1. triclinic Hg₂TiI₆ in #2, compare: mixture: PBE against the same mixture PBE decomposition energy Ed (compound minus competing-phase mixture) 47 meV atom⁻¹
2. YAgB4S8 in C2: DFT-r2SCAN formation enthalpy -0.73 eV/atom
3. rhombohedral NaLaZr₂O₆ in #146: r2SCAN+rVV10 D_calc 5.43 g/cm^3, E_coh per atom 6.94 eV/atom
4. cubic Mn₆RuGe in #225: DFT-r2SCAN (remark: the magnetic order is undecided) net spin moment 0.81 μB per atom